{"compound": "interstitial B at the θ-CuAl2 (101)[010] symmetric tilt grain boundary", "system": "segregant areal density 4.34 nm^-2", "method": "r2SCAN + Landauer transport", "remark": "this method missed its lab check on pure metals' clean boundaries; a lower structure of the clean boundary exists; the solute changed the boundary's structure; may not be converged", "RA_doped − RA_clean [fΩ m²]": 0.262, "specific resistance [fΩ m²]": 0.931, "mean electron reflectance [%]": 47.6, "G/A (Landauer) [×10¹⁵ S/m²]": 0.5118}
{"compound": "interstitially dissolved carbon at the asymmetric 70° boundary between (10 -6 -4 1) and (8 -6 -2 -9) facing planes in hcp ruthenium", "system": "94 sites prescreened with a machine-learned potential, this one at rank 9 from the most stable, 0.99 solute atoms per square nanometre", "method": "r2SCAN + Landauer transport", "remark": "this method missed its lab check on pure metals' clean boundaries", "RA_doped − RA_clean [fΩ m²]": 0.012, "specific resistance [fΩ m²]": 0.771, "1 − T̄ for electrons incident from the (10 -6 -4 1) grain (T̄ = mean transmission probability) [%]": 52.0, "1 − T̄ for electrons incident from the (8 -6 -2 -9) grain (T̄ = mean transmission probability) [%]": 57.8, "G/A (Landauer) [×10¹⁵ S/m²]": 0.7116}
{"compound": "O at the Σ11 (332)[1-10] symmetric tilt grain boundary in fcc Cu", "system": "interstitial, 0.83 solute atoms per nm²", "method": "PBEsol + Landauer transport", "remark": "the same calculation in r2SCAN missed its lab check on pure metals' clean boundaries; may not be converged", "RA_doped − RA_clean [fΩ m²]": 0.084, "specific resistance [fΩ m²]": 0.265, "mean electron reflectance [%]": 22.9, "G/A (Landauer) [×10¹⁵ S/m²]": 0.8647}
{"compound": "O at the Σ11 (113)[1-10] symmetric tilt grain boundary in bcc Mo", "system": "interstitial, 3.04 solute atoms per nm²", "method": "LAK + Landauer transport", "remark": "the same calculation in r2SCAN missed its lab check on pure metals' clean boundaries; may not be converged", "RA_doped − RA_clean [fΩ m²]": 0.239, "specific resistance [fΩ m²]": 1.15, "mean electron reflectance [%]": 57.5, "G/A (Landauer) [×10¹⁵ S/m²]": 0.5001}
{"compound": "W segregated to the Σ11 (113)[1-10] symmetric tilt GB in face-centred cubic Ir", "system": "substitutional (Ir replaced), solute loading 1.17 atoms per nm²", "method": "r2SCAN + Landauer transport", "remark": "this method missed its lab check on pure metals' clean boundaries; may not be converged", "RA_doped − RA_clean [fΩ m²]": 0.066, "specific resistance [fΩ m²]": 0.351, "mean electron reflectance [%]": 41.7, "G/A (Landauer) [×10¹⁵ S/m²]": 1.188}
{"compound": "bcc W asymmetric Σ75 (3 -4 0)/(2 -11 10) GB, 52.2° misorientation, with interstitial C", "system": "135 sites prescreened with a machine-learned potential, this one at rank 3 from the most stable, 0.66 solute atoms per square nanometre", "method": "PBEsol + Landauer transport", "remark": "the same calculation in r2SCAN missed its lab check on pure metals' clean boundaries", "RA_doped − RA_clean [fΩ m²]": -0.005, "specific resistance [fΩ m²]": 1.47, "1 − T̄ for electrons incident from the (3 -4 0) grain (T̄ = mean transmission probability) [%]": 56.5, "1 − T̄ for electrons incident from the (2 -11 10) grain (T̄ = mean transmission probability) [%]": 57.1, "G/A (Landauer) [×10¹⁵ S/m²]": 0.3858}
{"compound": "silicon at a Σ3 (112)[1-10] symmetrical tilt grain boundary in face-centered cubic rhodium", "system": "substitutional (Rh replaced), solute loading 5.65 atoms per nm²", "method": "r2SCAN + Landauer transport", "remark": "this method missed its lab check on pure metals' clean boundaries; the solute changed the boundary's structure; may not be converged", "RA_doped − RA_clean [fΩ m²]": 0.213, "specific resistance [fΩ m²]": 0.580, "mean electron reflectance [%]": 57.3, "G/A (Landauer) [×10¹⁵ S/m²]": 0.9881}
{"compound": "P occupying Al sites at a symmetric tilt boundary in CsCl-type NiAl (Σ = 5, boundary plane (310), tilt axis [001])", "system": "segregant areal density 1.29 nm^-2", "method": "r2SCAN + Landauer transport", "remark": "this method missed its lab check on pure metals' clean boundaries; may not be converged", "RA_doped − RA_clean [fΩ m²]": 0.136, "specific resistance [fΩ m²]": 0.711, "mean electron reflectance [%]": 41.6, "G/A (Landauer) [×10¹⁵ S/m²]": 0.5849}
{"compound": "interstitial H at the Σ7 (321)[-111] symmetric tilt grain boundary in CsCl-type RuAl", "system": "segregant areal density 3.0 nm^-2", "method": "LAK + Landauer transport", "remark": "the same calculation in r2SCAN missed its lab check on pure metals' clean boundaries; may not be converged", "RA_doped − RA_clean [fΩ m²]": 0.37, "specific resistance [fΩ m²]": 1.55, "mean electron reflectance [%]": 67.8, "G/A (Landauer) [×10¹⁵ S/m²]": 0.4387}
{"compound": "substitutional Ta on Ti sites at the (011) twin boundary in C54 TiSi2", "system": "0.88 solute atoms per nm², with a the shortest axis and c the longest", "method": "PBEsol + Landauer transport", "remark": "the same calculation in r2SCAN missed its lab check on pure metals' clean boundaries; the solute hardly binds there; the solute's site lies off the boundary plane; may not be converged", "RA_doped − RA_clean [fΩ m²]": 0.054, "specific resistance [fΩ m²]": 0.837, "mean electron reflectance [%]": 33.9, "G/A (Landauer) [×10¹⁵ S/m²]": 0.4043}
{"compound": "interstitial N at the (111) twin boundary in MnP-type NiSi", "system": "2.63 solute atoms per nm²", "method": "r2SCAN + Landauer transport", "remark": "this method missed its lab check on pure metals' clean boundaries; the functionals differ widely on the added resistance; may not be converged", "RA_doped − RA_clean [fΩ m²]": -0.12, "specific resistance [fΩ m²]": 1.43, "mean electron reflectance [%]": 46.7, "G/A (Landauer) [×10¹⁵ S/m²]": 0.3265}